compound, symmetry, theory, bulk over shear modulus, longitudinal sound speed [km/s], transverse sound speed [km/s], mean sound speed [km/s], Debye temperature [K], minimum lattice thermal conductivity [W/(m K)]
CsMoO3(IO3), Pna21, r2SCAN, 1.79, 3.53, 2.00, 2.22, 256, 0.63